First-principles data

Task: estimate the HSE06 with spin-orbit coupling result for Rb₂ZrAs₂ [P4̄m2, #115].
Answer: difference between the direct and fundamental band gaps (HSE06+SOC) 0.38 eV and E_g(HSE06) − E_g(HSE06+SOC) 0.05 eV

Q: What does r2SCAN+rVV10 give for Au2Zn3 [Cmcm]?
A: The heat of formation is -0.21 eV atom⁻¹.

Q: What does r²SCAN give for Tb4ZrAl15 [R-3m]?
A: The average volume per atom is 18.8 A^3/atom.

Q: What does r2SCAN+U give for CrB₄O₆N [P6₃mc, #186]?
A: The net spin moment is 0.00 Bohr magnetons per atom.

Task: estimate the r2SCAN+rVV10 result for Mg2TeSe [P3m1].
Answer: incompressibility 43 GPa

Task: estimate the r2SCAN+DMFT at 600 K with a fixed double counting result for CrMnSi4 [P6222] (double counting: fixed, bands: r2scan, kelvin: 600).
Answer: thermoelectric power factor S²σ of the paramagnetic phase at 600 K from DMFT 11.1 μW/(cm K²)

Q: What does r2SCAN, with independent particles give for Dy₃Er₃Pb₂B₂ [Amm2, #38]?
A: The Im(ñ) of the film at 365 nm is 2.17 and the optical constant n of the film at a wavelength of 365 nm is 2.32.

Task: estimate the r²SCAN result for Ta2Nb2V7Ge [R-3m].
Answer: average volume per atom 15.0 A^3/atom

Q: What does r²SCAN give for CaHo₆FeNi₈Sb₈ [F4̄3m, #216]?
A: The G is 55 GPa and the Young's modulus E is 139 GPa.

Task: estimate the r2SCAN+U result for Rb2BaFeCrO8 [R3m].
Answer: largest local moment 1.43 μ_B, net magnetization 0.00 T and lowest energy among non-FM spin configurations, referenced to FM -1 meV per magnetic atom

Q: What does r2SCAN+U give for KNaMo2O4 [R-3m]?
A: The incompressibility is 107 GPa.

Q: What does r2SCAN+U give for Cu₄ZnTa₃O₁₂ [R3, #146]?
A: The incompressibility is 177 GPa.